Crystal	Space group	System	Theory	Remark	Result	observed
SrIn2GeO6	P21/c, #14	-	DFT (r2SCAN)	-	mean atomic volume 14.2 Å^3/atom	-
Bi2MnSnS6	C2/m, #12	-	r²SCAN+rVV10	-	theoretical density 5.60 g/cm^3; energy relative to competing phases 12 meV per atom; atomization energy per atom 3.64 eV/atom	-
CrBe4H4(100) surface	I4/mmm, #139	no spin	DFT-PBEsol	-	E_vac − EF 3.74 eV	-
Zn3N2 (zinc nitride)	P42/nmc, #137	no spin	DFT (r2SCAN)	-	mean atomic volume 11.6 Å^3/atom	-
Mn2FeOs	P4/mmm, #123	-	DFT (r2SCAN)	-	net spin moment 0.76 μB per atom	-
FeNi3Sn4	P-3m1	-	DFT (r2SCAN)	-	formation enthalpy -0.10 eV/atom	-
Pd6S	P-31c, #163	-	PBEsol+DMFT at 600 K with a fixed double counting	-	DMFT magnetic-ion character of the band-edge states (lesser of the two edge values, 0 if there is no gap or a broad band defines it) 0.00 %	-
Zr7N8(001) surface	Cmcm, #63	-	DFT (r2SCAN)	-	E_vac − EF 3.63 eV	-
Bi2CoSnO6	R3, #146	-	r²SCAN+U+rVV10	-	net spin moment 0.00 μB per atom	-
Hg3Cd4Te6I2	Cm	(010) surface	DFT (r2SCAN)	-	ionization potential 5.50 eV	-
NaLiSn2(01-18) surface	R-3m, #166	-	DFT (r2SCAN)	perhaps lowered by a distortion	surface formation energy 0.36 J m-2	-
TiGeNbTe4	P21/c	-	r²SCAN+rVV10	-	mean atomic volume 26.4 Å^3/atom	-
Cu2NiWS5	P3	-	r²SCAN+rVV10	the magnetic order is undecided	net spin moment 0.05 μB per atom	-
FeRhIn6	Pmn21, #31	-	DFT (r2SCAN)	-	formation enthalpy -0.16 eV/atom	-
GaSe (gallium selenide)	Pbca, #61	-	vdW-DF-cx	-	net spin moment 0.00 μB per atom	-
Zr2TeBr2(0001) surface	P63/mmc, #194	-	r²SCAN+D4	-	E_vac − EF 3.57 eV	-
LaNdMn4GeSi3	Amm2, #38	-	DFT (r2SCAN)	-	mean atomic volume 18.4 Å^3/atom	-
Ti2NbV	Imm2	(100) surface	DFT (r2SCAN)	-	surface formation energy 2.02 J m-2	-
Li4HgS3	P-4m2, #115	-	HSEsol	-	net spin moment 0.00 μB per atom	-
Ag2TaSbO6	Imm2, #44	-	DFT (r2SCAN)	-	formation enthalpy -1.67 eV/atom	-
HgSiSF6(011) surface	P-1, #2	-	DFT (r2SCAN)	-	surface formation energy 0.13 J m-2	-
chalcopyrite copper gallium diselenide	-	-	DFT (r2SCAN)	-	theoretical density 5.54 g/cm^3; energy relative to competing phases -42 meV per atom; atomization energy per atom 3.52 eV/atom	density 5.56 g/cm³ (chalcopyrite), cohesive energy 3.456 eV per atom (heat of atomization)
Ta4PtC3	P63/mmc, #194	-	DFT-PBEsol	-	compression modulus 305 GPa	-
Cs4Os2O3Br9	I4/mmm, #139	-	r²SCAN+rVV10	-	formation enthalpy -1.26 eV/atom	-
MnGeO4	Pmn21, #31	-	DFT (r2SCAN)	-	largest atomic magnetic moment 2.42 μ_B; spontaneous magnetization 0.00 T; energy of the lowest non-ferromagnetic order relative to the ferromagnetic state -30 meV per magnetic atom	-
Y2CoSe	Cmcm, #63	-	DFT (r2SCAN)	-	formation enthalpy -1.07 eV/atom	-
RuV2O7	C2/c	-	r²SCAN+rVV10	-	theoretical density 5.19 g/cm^3; energy relative to competing phases 24 meV per atom; atomization energy per atom 5.75 eV/atom	-
Cu2NiIn	R3m, #160	no spin	DFT (r2SCAN)	-	theoretical density 9.18 g/cm^3; atomization energy per atom 3.74 eV/atom; N(EF) 0.49 per eV per atom	-
AlF3 (aluminum fluoride)	P41212, #92	-	DFT (r2SCAN)	-	formation enthalpy -3.64 eV/atom	AlF3 (R-3c): formation enthalpy -1510.4 kJ/mol (single crystal, 298.15 K, fluorine combustion calorimetry)
TiTaN3(111) surface	Ibca, #73	-	DFT (r2SCAN)	-	ionization potential 5.93 eV	-
FeCo2Rh2	P4/m, #83	-	DFT (r2SCAN)	-	largest atomic magnetic moment 3.29 μ_B; spontaneous magnetization 1.63 T; magnitude of the spin polarization at the Fermi level 51 %; energy of the lowest non-ferromagnetic order relative to the ferromagnetic state 60 meV per magnetic atom	-
Ni2Pd7Te	P-3, #147	-	DFT-PBEsol	-	mean atomic volume 14.4 Å^3/atom	-